According to SCAN, Al4In2P3As3 in Cm (remark: doubtful: it includes the strain energy of another functional's geometry) has an alloy formation enthalpy from the Cm parent compounds In2PAs and Al2PAs of 15.35 meV per atom.